{"formula": "BaZrIr6Si4", "sg": "P6/mmm", "xc": "DFT (PBEsol)", "enthalpy of formation [eV/atom]": -0.66}
{"formula": "TiNb4C2N3", "sg": "R-3m", "case": "under an applied pressure of 7.5 GPa", "xc": "PW91", "mean density of states in a window of roughly ±0.2 eV centred on EF [states/eV per atom]": 0.386}
{"formula": "intermetallic MnCoPdNi", "sg": "Pmm2", "case": "+4.5% biaxial strain parallel to (001), zero out-of-plane strain", "xc": "DFT (PBE)", "mean density of states in a window of roughly ±0.2 eV centred on EF [states/eV per atom]": 0.737, "average band velocity magnitude at EF [10⁵ m/s]": 3.221, "spin polarization near EF [%]": -53.79, "highest spin magnetic moment among all atomic sites [Bohr magnetons]": 3.947}
{"formula": "Pb2CGe", "sg": "R3m", "xc": "DFT (PBEsol)", "ρ_calc [g/cm3]": 8.403, "⟨dNN⟩ [Å]": 2.442, "lattice parameter a [Å]": 4.057, "length of lattice vector c [Å]": 41.51, "average Pb-site bond length (first coordination sphere) [Å]": 2.484}
{"formula": "tin hafnium zirconium oxide (Sn2HfZrO6)", "sg": "P4/mmm", "xc": "MACE-MPA-0 (machine-learned potential)", "volume per atom [Å³/atom]": 14.5}
{"formula": "HfSi7C8", "sg": "P3m1", "xc": "PET-OMat-S (machine-learned potential)", "volume per atom [Å³/atom]": 11.2}
{"formula": "AgNaHI", "sg": "P4mm", "xc": "revPBE", "volume per atom [Å³/atom]": 26.2}
{"formula": "rhombohedral barium metatitanate", "sg": "R3m", "case": "shear strain of +4.5% between the [0001] and [11-20] directions", "xc": "GW (G₀W₀@LDA)", "calculated smallest direct gap [eV]": 4.583, "expt.": "unstrained BaTiO3 (tetragonal, P4mm): smallest direct gap 3.05 eV (single crystal, 298 K, from k^2 extrapolation, optical absorption edge)"}
{"formula": "SrZrO3 (strontium zirconium trioxide)", "sg": "P4/mbm", "xc": "DFT (r2SCAN)", "remark": "doubtful: it includes the strain energy of another functional's geometry", "total energy with respect to the Pm-3m structure [meV atom⁻¹]": -33.41}
{"formula": "Ge5Si", "sg": "Imm2", "case": "[100] axis strained uniaxially by -1%", "xc": "DFT (LDA)", "elastic strain energy [meV atom⁻¹]": 0.991, "stress along the uniaxial loading direction (positive for tension) [GPa]": -1.493}
{"formula": "intermetallic CoPd3Ni2", "sg": "Amm2", "case": "(001) plane strained biaxially by +1%", "xc": "EAM (force field)", "elastic strain energy [meV atom⁻¹]": 1.778, "mean in-plane normal stress in the tension-positive convention [GPa]": 2.143}
{"formula": "niobium ruthenium oxide (NbRu3O8)", "sg": "Cmmm", "case": "under uniaxial strain of -4.5% in the [100] direction, other dimensions fixed", "xc": "GFN1-xTB (tight binding)", "elastic strain energy [meV atom⁻¹]": 21.31, "stress along the uniaxial loading direction (positive for tension) [GPa]": -16.15}